| compound | space group | functional | result |
|---|---|---|---|
| Ir2Zn3Al8 | Cmmm | DFT-r2SCAN | mean atoms-in-molecules (AIM) basin volume for Ir 38.7 Å3; mean atoms-in-molecules (AIM) basin volume for Zn 21.4 Å3; mean atoms-in-molecules (AIM) basin volume for Al 9.1 Å3 |
| SiSCl | P-1 | r2SCAN+rVV10 | mean atoms-in-molecules (AIM) basin volume for Si 9.0 Å3; mean atoms-in-molecules (AIM) basin volume for S 35.8 Å3; mean atoms-in-molecules (AIM) basin volume for Cl 33.8 Å3 |
| Al5C3N | P63mc | DFT-r2SCAN | mean atoms-in-molecules (AIM) basin volume for Al 4.3 Å3; mean atoms-in-molecules (AIM) basin volume for C 20.5 Å3; mean atoms-in-molecules (AIM) basin volume for N 18.9 Å3 |
| Y4NCl6 | Pbam | r2SCAN+rVV10 | mean atoms-in-molecules (AIM) basin volume for Y 15.0 Å3; mean atoms-in-molecules (AIM) basin volume for N 17.4 Å3; mean atoms-in-molecules (AIM) basin volume for Cl 30.0 Å3 |
| Cu3Sn4O12 | Im-3 | DFT-r2SCAN | mean atoms-in-molecules (AIM) basin volume for Cu 9.0 Å3; mean atoms-in-molecules (AIM) basin volume for Sn 9.9 Å3; mean atoms-in-molecules (AIM) basin volume for O 12.5 Å3 |
| YPt2Si | Cmcm | DFT-r2SCAN | mean atoms-in-molecules (AIM) basin volume for Y 13.7 Å3; mean atoms-in-molecules (AIM) basin volume for Pt 22.1 Å3; mean atoms-in-molecules (AIM) basin volume for Si 11.4 Å3 |
| K5AuPoO2 | P4/mmm | r2SCAN+rVV10 | mean atoms-in-molecules (AIM) basin volume for K 22.4 Å3; mean atoms-in-molecules (AIM) basin volume for Au 39.9 Å3; mean atoms-in-molecules (AIM) basin volume for Po 64.8 Å3; mean atoms-in-molecules (AIM) basin volume for O 17.1 Å3 |
| YPd8In2 | C2/m | DFT-r2SCAN | mean atoms-in-molecules (AIM) basin volume for Y 13.2 Å3; mean atoms-in-molecules (AIM) basin volume for Pd 17.5 Å3; mean atoms-in-molecules (AIM) basin volume for In 15.3 Å3 |
| SrMgAuZn2 | Imm2 | DFT-r2SCAN | mean atoms-in-molecules (AIM) basin volume for Sr 19.6 Å3; mean atoms-in-molecules (AIM) basin volume for Mg 7.8 Å3; mean atoms-in-molecules (AIM) basin volume for Au 33.9 Å3; mean atoms-in-molecules (AIM) basin volume for Zn 24.3 Å3 |
| V3Mo3Si2 | Pmm2 | DFT-r2SCAN | mean atoms-in-molecules (AIM) basin volume for V 10.6 Å3; mean atoms-in-molecules (AIM) basin volume for Mo 15.4 Å3; mean atoms-in-molecules (AIM) basin volume for Si 15.7 Å3 |
| Hf2ReRh | Fm-3m | DFT-r2SCAN | mean atoms-in-molecules (AIM) basin volume for Hf 12.8 Å3; mean atoms-in-molecules (AIM) basin volume for Re 23.2 Å3; mean atoms-in-molecules (AIM) basin volume for Rh 20.1 Å3 |
| Y3Cu8In | R3m | DFT-r2SCAN | mean atoms-in-molecules (AIM) basin volume for Y 15.2 Å3; mean atoms-in-molecules (AIM) basin volume for Cu 15.9 Å3; mean atoms-in-molecules (AIM) basin volume for In 21.5 Å3 |
| Na3USn2Se6 | C2/m | r2SCAN+rVV10 | mean atoms-in-molecules (AIM) basin volume for Na 9.8 Å3; mean atoms-in-molecules (AIM) basin volume for U 20.0 Å3; mean atoms-in-molecules (AIM) basin volume for Sn 23.1 Å3; mean atoms-in-molecules (AIM) basin volume for Se 36.1 Å3 |
| Y3Mg3Ir2Ga | P-62m | DFT-r2SCAN | mean atoms-in-molecules (AIM) basin volume for Y 16.4 Å3; mean atoms-in-molecules (AIM) basin volume for Mg 7.1 Å3; mean atoms-in-molecules (AIM) basin volume for Ir 39.2 Å3; mean atoms-in-molecules (AIM) basin volume for Ga 40.6 Å3 |
| CsRbAgCl3 | P21/m | r2SCAN+rVV10 | mean atoms-in-molecules (AIM) basin volume for Cs 37.7 Å3; mean atoms-in-molecules (AIM) basin volume for Rb 28.1 Å3; mean atoms-in-molecules (AIM) basin volume for Ag 22.1 Å3; mean atoms-in-molecules (AIM) basin volume for Cl 34.9 Å3 |
| Y3Zn7Ga4 | C2/m | DFT-r2SCAN | mean atoms-in-molecules (AIM) basin volume for Y 15.9 Å3; mean atoms-in-molecules (AIM) basin volume for Zn 17.1 Å3; mean atoms-in-molecules (AIM) basin volume for Ga 20.1 Å3 |
| Li3CuAt4 | I-42m | r2SCAN+rVV10 | mean atoms-in-molecules (AIM) basin volume for Li 4.2 Å3; mean atoms-in-molecules (AIM) basin volume for Cu 18.4 Å3; mean atoms-in-molecules (AIM) basin volume for At 59.6 Å3 |
| Na2CdSi2O6 | Pmn21 | DFT-r2SCAN | mean atoms-in-molecules (AIM) basin volume for Na 8.3 Å3; mean atoms-in-molecules (AIM) basin volume for Cd 14.8 Å3; mean atoms-in-molecules (AIM) basin volume for Si 2.8 Å3; mean atoms-in-molecules (AIM) basin volume for O 16.4 Å3 |
| LaV2Al20 | Fd-3m | DFT-r2SCAN | mean atoms-in-molecules (AIM) basin volume for La 21.2 Å3; mean atoms-in-molecules (AIM) basin volume for V 14.7 Å3; mean atoms-in-molecules (AIM) basin volume for Al 16.5 Å3 |
| Ag5OF5 | C2/m | DFT-r2SCAN | mean atoms-in-molecules (AIM) basin volume for Ag 16.8 Å3; mean atoms-in-molecules (AIM) basin volume for O 10.6 Å3; mean atoms-in-molecules (AIM) basin volume for F 13.5 Å3 |
| Ca3Cu6As5 | Pmmn | DFT-r2SCAN | mean atoms-in-molecules (AIM) basin volume for Ca 13.4 Å3; mean atoms-in-molecules (AIM) basin volume for Cu 14.2 Å3; mean atoms-in-molecules (AIM) basin volume for As 23.9 Å3 |
| ScZr14Nb | Amm2 | DFT-r2SCAN | mean atoms-in-molecules (AIM) basin volume for Sc 13.5 Å3; mean atoms-in-molecules (AIM) basin volume for Zr 23.2 Å3; mean atoms-in-molecules (AIM) basin volume for Nb 31.0 Å3 |
| Nb6VNi | I4/mmm | DFT-r2SCAN | mean atoms-in-molecules (AIM) basin volume for Nb 17.2 Å3; mean atoms-in-molecules (AIM) basin volume for V 13.5 Å3; mean atoms-in-molecules (AIM) basin volume for Ni 16.2 Å3 |
| Sr2TiPd3Sb4 | P-4m2 | DFT-r2SCAN | mean atoms-in-molecules (AIM) basin volume for Sr 19.7 Å3; mean atoms-in-molecules (AIM) basin volume for Ti 13.5 Å3; mean atoms-in-molecules (AIM) basin volume for Pd 23.4 Å3; mean atoms-in-molecules (AIM) basin volume for Sb 28.8 Å3 |